Simulation summary

formula  space group  method  result
Li₃MnSiO₄(CO₃)  P2₁/m  r2SCAN+U  enthalpy of formation -2.3 eV atom⁻¹
MgPt7Sb2P2  I4/mmm  r2SCAN  real part of the dielectric constant at a wavelength of 633 nm 1.7; imaginary part of the dielectric constant at a wavelength of 633 nm 32
CsReBrCl₃  Ama2  r2SCAN+rVV10  electron mass parallel to the c-axis 24 mₑ; effective mass of electrons along the crystallographic a axis 33 mₑ
La₂Rh₃PdSn₂  P3m1  r2SCAN  width of the hyperbolic frequency range 0.00 eV; average interband contribution to Im(ε) in the 800–2500 nm range 26
CoZnSn  P2₁/m  r2SCAN  modulus of the zinc nuclear quadrupole coupling e²Qq/h 17.5 MHz; highest-frequency Zn NQR line 4.70 MHz; Vzz at the Sn nucleus -19.2 ×10²¹ V/m²; asymmetry parameter of the electric field gradient at Sn 0.28
Mg₅PdAu₂In₂  P4/mbm  r2SCAN  enthalpy of formation -0.4 eV atom⁻¹
C₁₀H₁₂CdCl₂CuN₄O₇  P1̄  r2SCAN+rVV10  Vzz at the Cu nucleus -12.0 ×10²¹ V/m²; asymmetry parameter of the electric field gradient at Cu 0.34; modulus of the copper nuclear quadrupole coupling e²Qq/h 63.7 MHz; highest-frequency Cu NQR line 32.5 MHz; Vzz at the Cd nucleus 1.76 ×10²¹ V/m²; asymmetry parameter of the electric field gradient at Cd 0.85
Cs₂IrI₂Br₄  I4/mmm  r2SCAN+rVV10  site-projected magnetic moment of Ir 0.46 μ_B; site-projected magnetic moment of I 0.08 μ_B
KLu2F7  Cmmm  r2SCAN  E(VB) − E(VB−1) 0.00 eV
K₃Ca₃IO₈  R3̄m  r2SCAN  E(VB) − E(VB−1) 0.00 eV
AgNpI₆  C2/m  r2SCAN+rVV10  N(EF) 0.25 per eV per atom
Ba₈As₄OF₂  I4/mmm  r2SCAN+rVV10  dE_g/dP -28.9 meV/GPa; theoretical band-gap deformation potential dE_g/d ln V 1.29 eV; theoretical direct-gap volume deformation potential aV 1.29 eV; inverse volume compressibility 44.6 GPa